V₂N (P3̄1m), bismuth-on-nitrogen substitution, the lowest of the inequivalent sites, rich limits set by the pure elements or spontaneous vacancies, ignoring other compounds
functional: DFT-r2SCAN
remark: not checked against measurements
solution energy (V-rich, Bi from bulk Bi): 7.72 eV
solution energy (N-rich, Bi from bulk Bi): 11.00 eV

Ni₂Si (Pnma), hafnium-on-silicon substitution
functional: PBEsol on r²SCAN geometries
remark: not checked against measurements
solution energy (against bulk Hf and bulk Si): 1.18 eV

short-circuited Mo(110)/wurtzite Al₀.₆₇Sc₀.₃₃N(0001)/Mo(110) capacitor, 8 cation planes thick, ordered alloy with zigzag chains of the rarer cation, bcc Mo strained to fit the film, abrupt single-domain model, polarized from bottom to top, with one N vacancy in the layer of cation plane 2 from the bottom, one per 83 Å², neutral cell
functional: RPBE on r²SCAN+rVV10 geometries
remark: not checked against measurements
vacancy formation energy (relative to N2 at 0 K, uncorrected): 3.38 eV

Ge(100)-(2×1), with one SH and one H on each dimer, and every SH on the same side of the row, etch step (*Ge)2(*GeH)Ge(SH) + H2O(g) → (*Ge)2(*GeH)Ge(OH) + H2S(g) (H2O replacing SH), at a site where one Ge atom starts bonded to S at 2.26, Ge at 2.45, Ge at 2.46, Ge at 2.50 Å, 1.28 nm² cell
functional: r²SCAN+rVV10
remark: this method missed its lab check on barriers
activation barrier (from the adsorbed state): 1.21 eV
transition-state energy (relative to the separated reactants): 0.76 eV
reverse barrier (from the adsorbed products): 0.58 eV

tellurium-doped 2H-WS₂ (P63/mmc) at a doping concentration of 2.3×10²¹ cm⁻³ (6.25% of S sites), bulk layered crystal, periodic array of neutral dopants, at the undoped r2SCAN+rVV10 lattice, no spin-orbit coupling
functional: HSE06 on r²SCAN+rVV10 geometries
remark: this method missed its lab check; other states lie between the host-like edges
computed change in the band gap on doping (between the host-like band edges): -0.132 eV

one N atom replacing one O atom in amorphous Ga-Zn oxide (Ga:Zn atomic ratio 1:1), at an O site originally bonded to Ga at 1.86 Å, Ga at 1.87 Å, Zn at 1.93 Å
functional: HSE06 (relaxed in HSE06)
remark: a learned potential made the glass; not checked against measurements, and a related check on crystals missed; the RPA puts such levels lower in energy; one site in one model
transition level below conduction band (+1/-1): 1.70 eV

P21/c HfO₂ with 6.25% of the cations replaced by Ba and 12.5% by Nb, stress-free, one quasi-random Hf26Nb4Ba2O64 cell
functional: r²SCAN+rVV10
effective coordination number of O: 3.2
mean bond length of O: 2.114 Å

(001) face of fluorinated anatase TiO₂ with terminal F at 4.7 nm⁻² and a HF coverage of 3.1 nm⁻², 1.28 nm² cell
functional: RPBE//r²SCAN+rVV10
remark: a rebuilt layer, which a real surface needn't reach
shift of the vacuum level from the unmodified surface (against the potential deep in the slab): -0.57 eV

Sn(C₃H₃O₄)(H₂O)₃⁺ (aq), seesaw, singlet, ligand bound by 1 carboxyl O, protonated at carboxyl O; ligand, in any protonation state: malonate
functional: B3LYP-D4/C-PCM with 12 explicit outer waters
mean bond length from Sn to the ligand's carboxyl O: 2.516 Å
mean bond length from Sn to water: 2.302 Å
number of hydrogen bonds donated to the outer waters: 5
number of hydrogen bonds accepted from the outer waters: 4

hafnon (HfSiO₄), complex of the oxygen vacancy and an aluminum-on-silicon substitution, charge +1, atom: O with 1 Al at 1.71 Å and 2 Hf at 2.03 to 2.27 Å, 1.7 Å from the defect
functional: HSE06 ΔSCF on r²SCAN geometries
remark: such values missed their lab check
core-level O 1s binding-energy shift (relative to the perfect crystal): -0.90 eV

reorganized amorphous Si₃N₄ surface with NH₂ and NH terminations after HF adsorption to a coverage of 1.7 nm⁻², 1.16 nm² cell
functional: r²SCAN+rVV10
remark: a rebuilt layer, which a real surface needn't reach; one patch of a glass that a learned potential made; the starting surface has a lower form
mean Bader charge before the modification (surface N bonded to 1 H of the added atoms): -2.18 e
mean Bader charge after the modification (surface N bonded to 1 H of the added atoms): -1.84 e

bare Ir(111), C atom (bonded to 2 H and 2 C; one of 5 alike) of intact adsorbed (1,5-cyclooctadiene)(ethylcyclopentadienyl)iridium, coverage 0.63 per nm²
functional: PBEsol ΔSCF on r²SCAN+rVV10 geometries
remark: its lab check passed, but had no case like this; partly dissociated, with a bond stretched by over 18%
core-level C 1s binding energy (from the Fermi level, calibrated to one measured line): 284.10 eV

hydroxylated α-cristobalite SiO₂(101) (single silanols, 4.9 OH/nm²), reaction O-AlMe(OiPr)* + H2O → O-AlMe(OH)* + iPrOH (co-reactant's ligand exchange; following O-H* + AlMe2(OiPr) → O-AlMe(OiPr)* + CH4; the grafted Al is bonded to one O and one OH of the surface), 1.63 nm² cell
functional: r²SCAN+rVV10
remark: charges from the smooth valence density
Bader charge of the reacting Al atom at the transition state: 2.42 e

gaseous BCl2(OSiH3), name: dichloro(siloxy)borane
functional: binary-encounter-Bethe (BEB) theory on G0W0 levels//ωB97X-D3(BJ)
remark: not checked against measurements
total electron-impact ionization cross section at 12 eV: 0.0220 Å²
total electron-impact ionization cross section at 15 eV: 1.39 Å²
total electron-impact ionization cross section at 20 eV: 4.60 Å²
total electron-impact ionization cross section at 30 eV: 9.23 Å²
total electron-impact ionization cross section at 50 eV: 12.9 Å²
total electron-impact ionization cross section at 70 eV: 13.7 Å²

TiSi₂ (Cmcm), calcium-on-silicon substitution, the lowest of the inequivalent sites
functional: PBEsol on r²SCAN geometries
remark: not checked against measurements
solution energy (against bulk Ca and bulk Si): 2.75 eV

the reaction SiI3CH3* → SiI2CH3* + I* on Si-terminated HfSi(210) (axes b < c < a)
functional: optB88-vdW//rev-vdW-DF2
remark: the same calculation in rev-vdW-DF2 missed its lab check; it probably has a faster way to split; no saddle was found on the path; the top lies below the separated reactants or products
energy of the proposed path's top relative to the gas-phase reactant: -2.55 eV

NbAl₃ (I4/mmm), vacancy-mediated gallium diffusion, on Al's site, paired with a vacancy of Al
functional: RPBE on r²SCAN geometries
remark: the same calculation in r2SCAN missed its lab check
activation energy of diffusion at a fixed vacancy concentration: 0.95 eV

Ni₂Al₃ (P3̄m1), free-standing (101̄0) slab, 1.8 nm thick,, 16 atomic layers, both faces Al-terminated
functional: PBEsol on rescaled r²SCAN geometries
remark: this method missed its lab check on elements' work functions
work function: 4.01 eV

Mo (Im3̄m), vacancy-mediated iridium diffusion, on Mo's site, paired with a vacancy of Mo
functional: DFT-r2SCAN
Bader charge of Ir (in the lowest state): -1.34 e
magnetic moment of Ir (in the lowest state): 0 μB
relaxation volume (in the lowest state): -7.8 Å³
shortest Ir-Mo distance (in the lowest state): 2.72 Å

Si₂CN₄ (Aea2), calcium-on-silicon substitution
functional: DFT-r2SCAN
remark: this charge state isn't settled
Bader charge of the Ca atom (defect charge +4): 1.66 e
Bader charge of the Ca atom (defect charge +1): 1.60 e
Bader charge of the Ca atom (defect charge -2): 1.55 e

SiH₃N(CH₃)₂ on CO-precovered (8.1 nm⁻²) Si-terminated tetragonal MoSi₂(112), 1.24 nm² cell
functional: rev-vdW-DF2
remark: this method missed its lab check on clean surfaces; the surface itself rearranges; the layer rearranges into a lower form than its reference; the layer has a lower arrangement that the search missed; may include a further rebuilding of the surface
adsorption energy (negative if bound): -0.40 eV

decomposition of adsorbed Mo(NH)(PF₃)₂ to adsorbed Mo(NH)(PF₃) and PF₃ over the Mo/N-terminated (001) surface of β-Mo₂N
functional: RPBE//rev-vdW-DF2
remark: only an estimate, as no saddle converged
activation barrier from the adsorbed reactant: 0.91 eV

Ga substituting for Si near the SiO₂/Al₀.₂₅Ga₀.₇₅N interfaces on both polar faces, 1.8 Å into the amorphous SiO2 from interface 1, the metal face, (0001), of Al0.25Ga0.75N against SiO2, at a site bonded to 4 O
functional: DFT-HSE06
remark: one site in one model; this method missed its lab check; includes rebonding
vertical level above valence band of Al0.25Ga0.75N (charge 0 to -1): 2.28 eV
relaxation energy after the vertical transition (charge 0 to -1): 1.29 eV
vertical level above valence band of Al0.25Ga0.75N (charge -1 to 0): 0.09 eV
relaxation energy after the vertical transition (charge -1 to 0): 0.90 eV
mass-weighted displacement ΔQ between the charge states (0/-1): 5.5 amu^½ Å

gaseous SiF3(NHMe), name: trifluoro(methylamino)silane
functional: binary-encounter-Bethe (BEB) theory on G0W0 levels//ωB97X-D3(BJ)
remark: this method missed its lab check
peak total electron-impact ionization cross section: 10.6 Å²